- Ba2PdO2F2 (space group I4/mmm), Rb substituting for Ba, 1 in 10: PET-MAD-S 1.6 (machine-learned potential) substitution energy 4.0 eV
- Y5Zn2Bi (space group #140), lithium atom occupying a zinc lattice site, 1 in 8: DFT-r2SCAN substitution energy 1.4 eV
- ilmenite-type ZnTiO3, arsenic atom occupying a zinc lattice site, 1 in 8: DFT-PBEsol substitution energy 2.9 eV
- TeO3, chlorine atom occupying an oxygen lattice site in a sheet, 1 in 24: DFT-r2SCAN (remark: doubtful) substitution energy 2.0 eV